DFT results

formula, space group, case, functional, remark, result
ScRh₃Si₇, #167, "Zn_Si (9-fold site), 1 in 28", SevenNet-l3i5 (machine-learned potential), -, substitutional energy 0.01 eV
Ni₃Cu₄, #139, "neutral V_Cu (site 2 of 2), 35-atom cell, Ni-rich", MACE-MPA-0 (machine-learned potential), -, defect formation energy 1.29 eV
Hf₂Zr₅C₇, #166, "neutral V_Hf, 42-atom cell", HSEsol, -, average DOS within approximately ±0.4 eV of the Fermi level 0.215 states/eV per atom
BaAuAl₆, #123, "neutral V_Al (5-fold site), 32-atom cell", DFT (PBEsol), -, average DOS within approximately ±0.4 eV of the Fermi level 0.294 states/eV per atom
MoAl₅, #182, "Hf_Mo, 1 in 8", DFT (r2SCAN), -, a-axis length 4.891 Å; c-axis length 8.887 Å; average distance from the impurity site to the 12 nearest atoms 2.832 Å; relative change in volume per atom 1.380 %
Sr₂ScPd₇P₃, #119, "Y_Sr, 1 in 4", DFT (r2SCAN), -, substitutional energy -0.84 eV
ZrTi₂SnSe₈, #12, "2D slab, 2 layers", r2SCAN+D3(BJ), -, work function 5.86 eV
VSnS₄, #14, -, DFT (PBEsol), -, longitudinal wave velocity of the polycrystalline aggregate 4.995 km s⁻¹; polycrystalline transverse sound velocity 2.938 km s⁻¹; Debye temperature from elastic wave velocities 365.1 K
Zr₂Sn, #129, -, SCAN+rVV10, doubtful: it includes the strain energy of another functional's geometry, formation energy from the elements -0.60 eV per atom
LaAu10Ag2, P-1, "neutral H interstitial, 26-atom cell", DFT (r2SCAN), -, average DOS within approximately ±0.4 eV of the Fermi level 0.289 states/eV per atom
thorium(IV) carbide, -, "thin film exposing the (001) face, about 8 Å thick, with Y for the outermost Th", v2-sregTM, -, work function 2.63 eV
ordered GeSb₂S₁.₅Te₂.₅, #8, "Br_S (site 1 of 3), 1 in 9", r2SCAN+rVV10, doubtful, substitutional energy 0.28 eV
ordered Zr₀.₅Ti₀.₅Si₂(010) slab, #2, 15.1 Å film, DFT (r2SCAN), -, work function 3.80 eV
ordered SnS₁.₅Se₀.₅, #5, -, GW (G0W0@r2SCAN), -, calculated widest gap in the density of states around E_F 3.044 eV; calculated HOMO-LUMO energy gap ΔE_HL 3.044 eV
Sc4InS2, P21/m, "Se substituting for S, 1 in 8", DFT (LDA), -, average DOS within approximately ±0.4 eV of the Fermi level 0.680 states/eV per atom
TaNi, #123, "neutral V_Ni, 32-atom cell", BEEF-vdW, -, average DOS within approximately ±0.4 eV of the Fermi level 0.939 states/eV per atom